{"compound": "cubic boron arsenide", "space_group": "F4̄3m", "system": "start: r²SCAN", "method": "G0W0 from r2SCAN", "smallest direct energy gap from single-shot GW with r²SCAN orbitals and eigenvalues [eV]": 4.29, "lowest direct bandgap relative to the fundamental bandgap (one-shot GW from r2SCAN) [eV]": 2.22, "observed": "smallest direct gap 4.12 eV (298 K, ellipsometry)"}
{"compound": "HfGeSe", "space_group": "P4/nmm", "method": "PBEsol with the coupling to phonons", "electronic specific heat coefficient γ [mJ/(mol K²)]": 1.19}
{"compound": "Ba4Nb10O25", "space_group": "I-4", "method": "r2SCAN", "ΔR between polarizations at 555 nm [points]": 4}
{"compound": "LuRhZn2", "space_group": "Fm-3m", "method": "r2SCAN+rVV10", "theoretical bandgap [eV]": 0.00}